formula  symmetry  system  theory  remark  result
Ba2MnS3 (barium manganese sulfide)  Pnma  neutral Ba vacancy defect (VBa) (10-fold site), 48-atom cell  r2SCAN+rVV10  not the ground state  cell spin magnetic moment 38 μB; largest atomic spin magnetic moment 4.274 μB
RbKHgTe (rubidium potassium mercury telluride)  F-43m  Ba at the K position (BaK), 1 in 8  DFT (PBEsol)  doubtful: the moment doesn't fit the electron count, so bands are partly filled on this k-mesh  cell spin magnetic moment 0.669 μB; largest atomic spin magnetic moment 0.027 μB
CdRhF6 (cadmium rhodium fluoride)  R-3  neutral Rh self-interstitial (Rh(i)), 32-atom cell  DFT-LDA  -  cell spin magnetic moment 0.999 μB; largest atomic spin magnetic moment 0.490 μB
iron vanadate  I-4m2  Sn at the vanadium position (Sn(V)), 1 in 4  PBEsol+SOC  doubtful  cell spin magnetic moment 0.057 μB; largest atomic spin magnetic moment 3.504 μB; largest magnitude of the atomic orbital moment μL 0.007 μB